{"formula": "gas-phase reaction GaMe2(OH) → GaMe(OH) + Me", "xc": "ωB97M(2)//PBE0-D3(BJ)", "remark": "not checked against measurements", "bond dissociation enthalpy at 298 K [kJ/mol]": 315.7}
{"formula": "gas-phase reaction Ge(iPr)Cl3 → GeCl3 + iPr", "xc": "PBE0-D3(BJ)", "bond dissociation enthalpy at 298 K [kJ/mol]": 295.0, "reaction entropy at 298 K and 1 bar [J/(mol K)]": 196}
{"formula": "gas-phase reaction SCl2 → SCl + Cl", "xc": "r²SCAN-D4//PBE0-D3(BJ)", "remark": "not checked against measurements", "bond dissociation enthalpy at 298 K [kJ/mol]": 254.6}
{"formula": "gas-phase reaction Rh(EtCp)(CO)2 → Rh(CO)2 + EtCp", "xc": "CCSD(T)//PBE0-D3(BJ)", "remark": "not checked against measurements", "bond dissociation enthalpy at 298 K [kJ/mol]": 393.7}
{"formula": "gas-phase reaction Pt(mmp)2 → Pt(mmp) + mmp", "case": "mmp: 1-methoxy-2-methyl-2-propoxo", "xc": "ωB97M(2)//PBE0-D3(BJ)", "remark": "not checked against measurements", "bond dissociation enthalpy at 298 K [kJ/mol]": 440.3}
{"formula": "gas-phase reaction Ru(chd)(CO)3 → Ru(CO)3 + chd", "case": "chd: 1,3-cyclohexadiene", "xc": "ωB97M-V//PBE0-D3(BJ)", "remark": "not checked against measurements", "bond dissociation enthalpy at 298 K [kJ/mol]": 269.5, "Gibbs energy of reaction at 298 K and 1 bar [kJ/mol]": 208, "Gibbs energy of reaction at 500 K and 1 bar [kJ/mol]": 165, "Gibbs energy of reaction at 700 K and 1 bar [kJ/mol]": 122}
{"formula": "the gas-phase reaction In(tBu)Cl2 → InCl2 + tBu", "xc": "CCSD(T)//PBE0-D3(BJ)", "remark": "not checked against measurements", "bond dissociation enthalpy at 298 K [kJ/mol]": 228.0}
{"formula": "the gas-phase reaction SeClI → SeCl + I", "xc": "ωB97M(2)//PBE0-D3(BJ)", "remark": "spin-orbit coupling is treated only roughly", "bond dissociation enthalpy at 298 K [kJ/mol]": 155.9}
{"formula": "gas-phase reaction RuCpEt(CO)2 → RuCp(CO)2 + Et", "xc": "CCSD(T)//PBE0-D3(BJ)", "remark": "not checked against measurements", "bond dissociation enthalpy at 298 K [kJ/mol]": 232.9}
{"formula": "the gas-phase reaction Mo(CO)5(PF3) → Mo(CO)5 + PF3", "xc": "r²SCAN-D4//PBE0-D3(BJ)", "remark": "this method missed its lab check", "bond dissociation enthalpy at 298 K [kJ/mol]": 153.6}
{"formula": "gas-phase reaction Ti(OMe)3(OtBu) → Ti(OMe)2(OtBu) + OMe", "xc": "PBE0-D3(BJ)", "remark": "not checked against measurements", "bond dissociation enthalpy at 298 K [kJ/mol]": 372.7, "reaction entropy at 298 K and 1 bar [J/(mol K)]": 183}
{"formula": "gas-phase reaction IrCp(CO)(thf) → IrCp(thf) + CO", "case": "thf: tetrahydrofuran", "xc": "r²SCAN-D4//PBE0-D3(BJ)", "remark": "not checked against measurements", "bond dissociation enthalpy at 298 K [kJ/mol]": 300.2}